I41/amd TiO2 (anatase) as a freestanding (112) slab 6 cation layers thick, surface loading of 3 HF for every 29 Å² of each face | r²SCAN+rVV10 (remark: not checked against measurements) | cation layer 1–2 spacing change vs. bulk (layer 1 at surface, avg. of both sides): 0.1 % | cation layer 2–3 spacing change vs. bulk (layer 1 at surface, avg. of both sides): 0.4 % | cation layer 3–4 spacing change vs. bulk (layer 1 at surface, avg. of both sides): 0.1 %
TiSi2 in Fddd, point defect Ar_Si, a < b < c axis setting | r2SCAN meta-GGA (remark: not checked against measurements) | relative formation energy of Ar (most stable site = 0) under extreme Ti-rich conditions, at which a native defect forms at no energy cost: 0.00 eV | relative formation energy of Ar (most stable site = 0) under extreme Si-rich conditions, at which a native defect forms at no energy cost: 1.27 eV | formation energy relative to the most stable Ar site, at the midpoint of the chemical potential range: 0.00 eV
AlBr2Cl* -> AlBrCl* + Br* on γ-TiAl(110) with Al termination | RPBE//rev-vdW-DF2 | E_TS − E_IS, with the adsorbed reactant as initial state: 0.12 eV | saddle-point energy with respect to the gaseous reactant: -1.12 eV
unimolecular decomposition of LuO⁻ to Lu and O⁻ in vacuum | ωB97M-V//ωB97X-D3(BJ) (remark: not checked against measurements; includes a large, rough spin-orbit shift; an atom's spin-orbit lowering may be too small) | dissociation energy at 0 K: 6.71 eV
LuNiB4 in Pbam, r2SCAN-relaxed structure, c < a < b | r2SCAN meta-GGA | ballistic-limit conductance per cross-sectional area, current crossing the (001) plane: 0.587 ×10¹⁵ S/m² | ballistic-limit conductance per cross-sectional area, current crossing the (100) plane: 0.413 ×10¹⁵ S/m² | ballistic-limit conductance per cross-sectional area, current crossing the (010) plane: 0.299 ×10¹⁵ S/m² | ballistic-limit conductance per cross-sectional area, current crossing the (110) plane: 0.384 ×10¹⁵ S/m² | ballistic-limit conductance per cross-sectional area, current crossing the (101) plane: 0.552 ×10¹⁵ S/m² | ballistic-limit conductance per cross-sectional area, current crossing the (011) plane: 0.573 ×10¹⁵ S/m²
In-Zn-O in the amorphous phase (In:Zn at. ratio 1:2), nearest metal to an H on metal at interstitial H (charge -1) | LAK on r²SCAN geometries (remark: such values missed their lab check; a learned potential made the glass; some sites may ionize in a larger cell; some sites aren't minima in HSE06; some sites include a lasting rearrangement of the glass; most sites probably have a lower form) | absolute ⁶⁷Zn C_Q (mean of 7 sites where that metal is Zn): 20.9 MHz | lower end of the range of ⁶⁷Zn C_Q magnitudes across 7 sites occupied by zinc: 16.4 MHz | unsigned ⁶⁷Zn QCC (C_Q), max. over 7 Zn sites: 29.1 MHz | variability (1 SD) in the magnitude of the ⁶⁷Zn QCC (C_Q) across 7 Zn-occupied sites: 4.4 MHz
gas-phase dissociative ionization e⁻ + Sr(allyl)2 → Sr(allyl) + allyl⁺ + 2 e⁻ | r²SCAN-D4//ωB97X-D3(BJ) (remark: not checked against measurements) | thermodynamic threshold (T = 0 K): 10.58 eV
the gas-phase dissociative ionization e⁻ + CF3CHF → CF3CF⁺ + H + 2 e⁻, parent molecule: 1,2,2,2-tetrafluoroethyl radical | B2GP-PLYP-D3(BJ)//ωB97X-D3(BJ) (remark: not checked against measurements) | thermodynamic threshold (T = 0 K): 14.49 eV
bond cleavage in gaseous RuCl4⁻ yielding RuCl3⁻ and a neutral Cl atom | ωB97M-V//ωB97X-D3(BJ) (remark: not checked against measurements) | dissociation energy at 0 K: 2.78 eV
an isolated pair of neutral B and Cu atoms, lowest electronic state found, relative to the separate atoms | scalar-relativistic PBE0 (remark: not checked against measurements) | interaction potential at an internuclear distance of 0.1 Å: 10239.8 eV | interaction potential at an internuclear distance of 0.125 Å: 7123.5 eV | interaction potential at an internuclear distance of 0.15 Å: 5173.6 eV | interaction potential at an internuclear distance of 0.2 Å: 2943.7 eV | interaction potential at an internuclear distance of 0.25 Å: 1805.7 eV | interaction potential at an internuclear distance of 0.3 Å: 1181.5 eV
amorphous Si28B24N54C8H10 cell representing SiBCN with 8 at.% H, reaction B-C + HF → B-F + H-C of one molecule with one B-C bond, for a single 1.55 Å bond selected for its low transition-state energy, attacked B coordinated by 2 N and 1 C, leaving C by 3 B and 1 Si at 93°, 99° and 105° to that bond | r²SCAN on r²SCAN+rVV10 geometries (remark: not checked against measurements; the glass is a bond-switching model; this glass's gap and easiest reactions may be those of defects) | insertion energy of the intact molecule from the gas phase to a site beside the bond in the empty glass: -0.70 eV
substitutional Be on the Al site at the 180° domain wall lying in the (10-10) plane of wurtzite AlN, IDB*-type inversion domain wall (zigzag), defect in the -1 charge state, areal defect density 1/93 Å⁻², flat-wall migration | PBEsol on r²SCAN+rVV10 geometries (remark: not checked against measurements) | clean-wall barrier for an equal wall area: 2.868 eV
Ru2Si in Pnma, (101) surface orientation, in-plane transport direction orthogonal to [010], no grain boundaries, purely diffuse surface scattering | r²SCAN + a Boltzmann size-effect model (remark: not checked against measurements; its bulk resistivity comes from a calculation that missed its lab check) | electrical resistivity as a 5 nm thin film at 295 K: 66.9 μΩ-cm | electrical resistivity as a 10 nm thin film at 295 K: 58.0 μΩ-cm | electrical resistivity as a 20 nm thin film at 295 K: 53.8 μΩ-cm
the gas-phase dissociative electron attachment e⁻ + WO2S → WOS + O⁻ | r²SCAN-D4//ωB97X-D3(BJ) (remark: not checked against measurements; a ground state's spin is unsure) | thermodynamic threshold (T = 0 K): 5.07 eV
gaseous SiMe(NEt2), name: (diethylamido)(methyl)silicon | B2GP-PLYP-D3(BJ)//ωB97X-D3(BJ) (remark: not checked against measurements) | vertical ionization energy: 7.75 eV | adiabatic IE: 7.28 eV
scission of the Si-N bond of Si(NH2)(OH)2-N(SiH3)2 (a Si3N4 model cluster) by OH⁻ in aqueous solution, 3 additional explicit water molecules, 1 M etchant, associative mechanism | ωB97M-V/C-PCM//B3LYP-D4 (remark: this method missed its lab check; in ωB97M-V/SMD it lies below a neighboring minimum, so is no barrier from that side) | G(TS3, H transfer) − G(isolated reactants) at 25 °C: 22.8 kJ mol⁻¹